Simulation summary

[DFT-r2SCAN] Br1 Cl1 Cs1 Li1 O8 [R3m, #160]: strong optical absorption onset E_onset at 10 μm⁻¹ = 5.199 eV, spectral reflectance at 589 nm = 6.859 %, n at 589 nm = 1.710, k (589 nm) = 0.000, n at 193 nm = 1.723, k (193 nm) = 0.332